First-principles data

formula; case; functional; remark; result
(Mg, V)-codoped w-AlN with Mg on 25% and V on 12.5% of cation sites; 0 GPa, Al₃₀Mg₁₂V₆N₄₈ quasirandom supercell, single configuration; r²SCAN+rVV10; the gap is narrow, which makes responses unsure; "average Born effective charge of Al perpendicular to the c axis 2.69 e; mean transverse (Born) effective charge Z*T of Al for displacement and polarization along c 2.78 e; average Born effective charge of V perpendicular to the c axis 3.24 e; mean transverse (Born) effective charge Z*T of V for displacement and polarization along c 3.89 e; average Born effective charge of Mg perpendicular to the c axis 1.85 e; mean transverse (Born) effective charge Z*T of Mg for displacement and polarization along c 2.09 e"
wurtzite Al0.75Sc0.25N with In on 12.5% of the cation sites; stress-free, one quasi-random Al30Sc12In6N48 cell; r²SCAN+rVV10; -; "average Born effective charge of Al perpendicular to the c axis 2.62 e; mean transverse (Born) effective charge Z*T of Al for displacement and polarization along c 2.73 e; average Born effective charge of In perpendicular to the c axis 2.70 e; mean transverse (Born) effective charge Z*T of In for displacement and polarization along c 2.89 e; average Born effective charge of Sc perpendicular to the c axis 2.99 e; mean transverse (Born) effective charge Z*T of Sc for displacement and polarization along c 3.26 e"
wz-AlN; relaxed lattice, no epitaxial constraint; r²SCAN+rVV10; -; "average Born effective charge of Al perpendicular to the c axis 2.53 e; mean transverse (Born) effective charge Z*T of Al for displacement and polarization along c 2.68 e; average Born effective charge of N perpendicular to the c axis -2.53 e; mean transverse (Born) effective charge Z*T of N for displacement and polarization along c -2.68 e"
w-Al₀.₇₅Sc₀.₂₅N with 6.25% Si and 2.08% compensating vacancies on the cation sublattice; (0001) film, biaxial strain ε = -1%, one quasi-random cation arrangement in an Al₃₂Sc₁₂Si₃N₄₈ cell; r²SCAN+rVV10; -; "average Born effective charge of Al perpendicular to the c axis 2.62 e; mean transverse (Born) effective charge Z*T of Al for displacement and polarization along c 2.72 e; average Born effective charge of Sc perpendicular to the c axis 3.01 e; mean transverse (Born) effective charge Z*T of Sc for displacement and polarization along c 3.27 e; average Born effective charge of Si perpendicular to the c axis 3.19 e; mean transverse (Born) effective charge Z*T of Si for displacement and polarization along c 3.38 e"